amorphous InGaZnO$_4$ (a-InGaZnO$_4$), Zn atom (bonded to 4 O at 1.87 to 2.04 Å), pristine, quenched model 7 | r2SCAN with semicore states (remark: such values missed their lab check; a learned potential made the glass) | ⁶⁷Zn NMR quadrupolar coupling parameter C_Q: -24.4 MHz